Formula, Case, Functional, Remark, "Wavenumber of the lowest-lying optic mode at the Brillouin-zone centre (24-atom cell, no LO–TO splitting) [1/cm]", Frequency of the hardest optical Γ mode in the 24-atom cell with no LO-TO correction [1/cm]
rutile TiO2, "(100) film at +3% biaxial strain, space group Pnn2", GGA-PBEsol, not checked against measurements, 64, 794